First-principles data

Task: estimate the r2SCAN result for the C_i defect in Mo [Im-3m] (108-atom host supercell).
Answer: C Bader charge -1.49 e, shortest C-Mo interatomic distance 1.95 angstrom, number of atoms in the first coordination shell around C 6, defect relaxation volume 8.7 Å³, lowest eigenvalue of the elastic dipole tensor 8.5 eV and intermediate eigenvalue of the elastic dipole tensor 8.5 eV

Q: What does PBEsol give for Ir_Al at the asymmetric Σ75 (3 -4 0)/(2 -11 10) GB (θ = 52.2°) in CsCl-structured IrAl (lowest-energy of the configurations sampled, 5.95 antisite atoms nm⁻²) (remark: not checked against measurements)?
A: The mean E_seg per antisite atom (vs. substitutional site in bulk IrAl, negative = bound) is -1.54 eV.

Task: estimate the r2SCAN+rVV10 result for the reaction MoCl5 → MoCl4* + Cl* at a full inhibitor layer of acetylacetone (enol) (bound by Hacac + OH* → C5H7O2* + H2O; 3.0 per nm²) on monoclinic ZrO2(-111), hydroxylated (4.5 bridging OH per nm²) (cell footprint 1.33 nm²) (remark: not checked against measurements; an unconfirmed saddle; the adsorbed precursor is ionized, so this holds only at about one per cell).
Answer: energy barrier with respect to the adsorbed state 0.79 eV

Task: estimate the r2SCAN on r2SCAN+rVV10 geometries result for an O atom (in ClH3MoO3; bonded to H and Mo; donating an H bond to O) of the adsorbed product of the step O-MoCl2(OH)2* + H2O → O-MoCl(OH)3* + HCl (earlier: MoCl5 binds at O-H and loses Cl as HCl, then H2O replaces the grafted group's Cl with OH, releasing HCl (twice)) on α-cristobalite SiO2(101) with 4.9 single silanols per nm² (coverage 0.61 per nm²) (remark: the product may have lower forms).
Answer: ground-state QTAIM charge of O -1.11 e, final-state partial charge on O from Bader analysis, including the charge of the core hole -0.74 e and increase in the adsorbate's Bader electron population with the core hole (an overestimate of the charge transfer) 0.21